{"compound": "MoNiP8", "space_group": "P-31c", "system": "(0001) surface, no spin", "method": "r²SCAN", "work function [eV]": 4.7}